With r2SCAN, we obtain for RbBS2 in R-3c a magnetic moment per atom of 0.00 μ_B/atom.